monoclinic ZrO2, silver dopant on a zirconium site, charge 0, spin 1/2, about C1 symmetry, nucleus: Zr with 7 O at 2.08 to 2.18 Å, 2.08 Å from the atom with the most spin by PBEsol on HSE06 geometries (remark: a lower, rearranged state exists) => e²qQ/h (⁹¹Zr) -39.6 MHz, ∫(ρ↑ − ρ↓) dV over the atom's Voronoi cell -0.016 electrons